At the r2SCAN level, PdAu2Sn3 (R-3c) shows an occupation n_5p per Sn atom of 2.6 and a band center ε_5p − E_F of occupied Sn states of -3.38 eV. At the r²SCAN+U shifted to the HSE06 gap level, Ti2FeKO6 (C2/c, #15) shows a photon energy at which the direct absorption coefficient reaches 1 μm⁻¹ of 4.27 eV, a calculated E_onset − E_g of 0.07 eV, a photon energy at which the direct absorption coefficient reaches 10 μm⁻¹ of 4.47 eV, an α at 589 nm (direct transitions only) of 0.00 per μm and a η_max of an ideal 0.5 μm thick solar cell (direct transitions only) of 0.0 %. According to r2SCAN, TaIr3Ba4O12 (R-3m, #166) has a V_zz(Ta) of 5.44 ×10²¹ V/m², a Ta-site field-gradient asymmetry parameter of 0.00, an absolute value of the nuclear quadrupole coupling constant of tantalum of 417 MHz and a position of the highest-frequency peak in the tantalum NQR spectrum of 89.4 MHz. According to r²SCAN+U, NiV2O10P2 (P2_1/c, #14) has a modulus of rigidity (G) of 63.1 GPa, a Young modulus of 156 GPa, a lateral contraction ratio ν of 0.24, a calculated density of 3.77 g cm⁻³, a B of 93.2 GPa and a universal anisotropy factor A_U of 0.72.